DFT results

## trigonal magnesium beryllium phosphide (MgBe₂P₂) (space group P-3m1)
r²SCAN results
energy of formation: -0.58 eV per atom

## huntite-type lanthanum iron borate
r²SCAN+U results
energy of formation: -2.50 eV per atom

## rhombohedral intermetallic Zr₃TiFe₈ (space group R3m), (01-12) surface plane
r²SCAN results
surface energy: 2.45 J/m²

## orthorhombic LaAsTe (space group Pnma)
HSE06 results
calculated least direct gap: 0.49 eV
density: 6.65 g/cm³
energy above competing phases: -51 meV/atom

## orthorhombic thorium nickel zinc germanide (Th₂NiZnGe₂) (space group Pmm2), (1 1 0) surface plane
r²SCAN results
surface energy: 1.37 J/m²

## trigonal intermetallic Mn₆Co₅Ga (space group P3m1)
r²SCAN results
shear modulus: 100 GPa
Young's modulus: 248 GPa

## hexagonal zirconium tin boride (Zr₅Sn₃B) (space group P6₃/mcm), (21-30) surface plane
r²SCAN+rVV10 results
surface energy: 1.79 J/m²

## triclinic Ca₂TiSnGe₂O₁₀ (space group P-1)
HSE06 results
calculated band gap: 4.95 eV